crystal; symmetry; functional; volume [Å³/atom]
W-Pt compound W3Pt; Pm-3m; SevenNet-l3i5 (machine-learned potential); 16.0